| Crystal | Space group | Case | Theory | Remark | Result |
|---|---|---|---|---|---|
| cubic ZnS (F-43m) with Cl on 3.12% of the S sites (8.0×10²⁰ cm⁻³) | - | periodic array of neutral dopants, at the undoped r2SCAN lattice, no spin-orbit coupling | r2SCAN | the same calculation in HSE06 missed its lab check | calculated Δ(EC − EV) on doping for the host-like band edges -0.030 eV |
| aqueous oxidation of Si(OSiH3)(OH)2-CH3 (low-k organosilicate cluster model) at its Si-C bond by peracetic acid (PAA) | - | extra explicit H2O: 3, etchant: 1 mol/L, reaction type: multistep oxidation | r2SCAN-D4/SMD//B3LYP-D4 | this method missed its lab check; the change with temperature is unreliable; B3LYP-D4 and ωB97M-V disagree, so the saddle may be misplaced | log10 of the reaction rate per bond in 1/s from the Eyring equation at 80 °C with 1 M etchant -2.9 |
| interstitial H in non-crystalline Ga-Zn oxide of metal ratio Ga:Zn = 1:2 | - | sample #1, 156 atoms | HISS + transition-state theory with r2SCAN prefactors | a learned potential made the glass; the activation energy is too high, to judge by measurements | log10(D [cm²/s]) (q = +1, T = 100 °C) -17.0; log10(D [cm²/s]) (q = +1, T = 200 °C) -13.7; log10(D [cm²/s]) (q = +1, T = 300 °C) -11.5; log10(D [cm²/s]) (q = +1, T = 400 °C) -10.1 |
| amorphous In-Ga-Zn oxide (In:Ga:Zn = 3:2:1) | - | Ga atom (bonded to 4 O at 1.82 to 1.88 Å), defect-free, quenched sample 6 | HSE06 on r2SCAN geometries | such values missed their lab check; a learned potential made the glass; the sign means little, as η is near 1 | nuclear quadrupole coupling constant C_Q of ⁷¹Ga 15.5 MHz |
| NH2/NH-terminated β-Si3N4(0001) (6.0 NH2 nm⁻², 6.0 NH nm⁻²) | - | band of the N-H stretch of hydrogen-bonded NH bonded to two Si (one mode per cell) at the reacting site after the step N-H* + Si(nPr)(OMe)3 → N-Si(nPr)(OMe)2* + MeOH, computational cell 1.5 nm² in area | rev-vdW-DF2 | such values missed their lab check in r2SCAN+rVV10; the product may have lower forms | harmonic normal-mode frequency 3163 cm⁻¹ |
| zinc-blende ZnS(110) with 1 ML of H2S (one per surface Zn), one-third dissociated into SH and H | - | band of the bend of SH bonded to Zn (one mode per cell) at the reacting site before the step S-H* + MoO2Cl2 → S-MoO2Cl* + HCl, computational cell 1.2 nm² in area | r2SCAN+rVV10 | not checked against measurements | infrared intensity per cell for polarization perpendicular to the surface 4.1 km/mol |
| monoclinic HfO2 | #14 | C-on-O substitution paired with a Sr-on-Hf substitution, charge -1, spin 1/2, on the O site with 3 Hf at a mean 2.08 Å, about C1 symmetry, nucleus: Sr with 6 O at 2.27 to 2.48 Å, part of the defect, 2.86 Å from the atom with the most spin | HSE06 | the isotropic part lacks core polarization | isotropic HFC of ⁸⁷Sr 1.85 MHz; ⁸⁷Sr anisotropic hyperfine coupling b (A∥ = a + 2b) -0.27 MHz |
| V_O with added F near the a-HfO2/a-SiO2 interface | - | 0.8 Å into the a-SiO2 from interface 1 | HSE06 | one site in one model; a nearby site is lower; a lower state of another sort isn't counted; not checked against measurements | F dissociation energy to interstitial F 4.8 Å into a-SiO2, EF at the VBM of a-HfO2 4.37 eV |
| amorphous phase of As2Se3 | - | reaction Se-Se + H2O → Se-OH + H-Se of one molecule with one Se-Se bond, one bond, 2.36 Å, low-TS site, attacked Se: 1 Se, 1 As, leaving Se: 1 Se, 1 As, at 99° to the bond | PBE0-D3(BJ) on r2SCAN+rVV10 geometries | barely checked against measurements; a learned potential made the glass; probably about 0.2 eV too low, to judge by coupled cluster on molecules; a higher saddle may lie on the way | energy of the activated complex relative to the free gas and the bare glass 1.24 eV; activation energy Ea from the lowest-energy pre-reaction state at the bond 1.43 eV |
| α-cristobalite SiO2(101) with 4.9 single Si-OH groups per nm² | - | reaction O-Cu(dmap)* + N2H4 → O-Cu(NHNH2)* + Hdmap (co-reactant's ligand exchange; following O-H* + Cu(dmap)2 → O-Cu(dmap)* + Hdmap; the grafted Cu is bonded to one O and one OH of the surface; dmap = 1-dimethylamino-2-propoxo), slab model with a 1.63 nm² lateral cell | r2SCAN+rVV10 | not checked against measurements; the reference surface relaxed to a lower form | E_ads before reaction (negative = bound) -0.95 eV; reaction energy ΔE, separated reactants → separated products 1.01 eV; overall reaction energy at the best site found, separated reactants to separated products 0.74 eV; pre-desorption reaction energy, from separated reactants to adsorbed products -0.07 eV; ΔE_des of the gaseous product 1.09 eV |
| one cobalt adatom on a 1×1 commensurate palladium overlayer two atomic layers thick on Ru(0001) | - | - | RPBE | the same calculation in r2SCAN+rVV10 missed its lab check on metal adatoms; the added element's arrangement is assumed | adatom binding energy relative to the free atom (negative = bound) -2.848 eV |
| heavily O-doped Si3Ge (P-4m2) with 6.25% substitution on the Ge sublattice (7.5×10²⁰ cm⁻³) | - | ordered alloy, periodic array of neutral dopants, at the undoped r2SCAN lattice, site symmetry mm2, no spin-orbit coupling | r2SCAN | not checked against measurements | Ω_cell × rms electron–dopant matrix element Mkk′ for k and k′ 0.57 Å⁻¹ apart at 0.21 eV from the band edge 8 eV Å³ |
| diamond cubic Si | #227 | Te on a lattice site paired with the C interstitial, net magnetization 0 μB (q = +2), 1 μB (q = +1) | r2SCAN | such values missed their lab check | E(q = +2, Req of q = +1) − E(q = +2, Req of q = +2) 0.53 eV; Huang–Rhys S of the final charge state +2 after a vertical transition at the geometry of charge state +1 18; accepting-mode phonon energy ħΩ for charge state +2, along the +2/+1 configuration coordinate 30 meV; E(q = +1, Req of q = +2) − E(q = +1, Req of q = +1) 0.28 eV; Huang–Rhys S of the final charge state +1 after a vertical transition at the geometry of charge state +2 10; accepting-mode phonon energy ħΩ for charge state +1, along the +2/+1 configuration coordinate 28 meV |
| amorphous Ga-Zn-O with Ga:Zn = 5:1 | - | O atom (bonded to 3 Ga; 2.83 Å from the defect) at interstitial H (charge +1; as a hydroxyl; nearest metals Ga at 2.4 Å, Ga at 2.4 Å, Ga at 2.8 Å, Zn at 2.9 Å and Ga at 3.0 Å) | LAK on r2SCAN geometries | such values missed their lab check; a learned potential made the glass | ¹⁷O quadrupole coupling constant (C_Q) 5.46 MHz |
| HfZrO4 | #7 | N-on-O substitution, at an O site coordinated by 2 Hf and 1 Zr (mean distance 2.11 Å), magnetic moment 1 μB in charge state +2 and 0 μB in charge state +1, metastable configuration in charge state +1 | HSE06 + one-dimensional multiphonon theory | other routes probably dominate; such values missed their lab check badly, and real capture can be far faster | direct multiphonon-emission cross section for conduction-band electron capture at room temperature, q = +2 1e-24 cm²; direct multiphonon-emission cross section for conduction-band electron capture at 450 K, q = +2 2.2e-23 cm²; electron capture coefficient Cn at room temperature by direct multiphonon capture, initial charge state +2 8.7e-18 cm³/s |
| reaction MoO2(acac)2* → MoO2(acac)* + acac* on Mo(111) | - | acac: acetylacetonate | harmonic transition-state theory on optB88-vdW//rev-vdW-DF2 | the same calculation in rev-vdW-DF2 missed its lab check on barriers; no saddle, as the path falls straight to the products | log₁₀ of the forward rate constant kf (s⁻¹) at 200 °C 10.4; log₁₀ of the forward rate constant kf (s⁻¹) at 300 °C 10.9; log₁₀ of the forward rate constant kf (s⁻¹) at 400 °C 11.2 |